Computed values

Within r²SCAN+rVV10, N2 adsorbed on Ru(0001), with a full layer of H in fcc hollows (coverage 0.99 per nm², intact) is found to have a shortest nonbonded distance from adsorbate N to surface Ru of 3.88 Å and a largest change in N-N bond length on adsorption of 0.001 Å.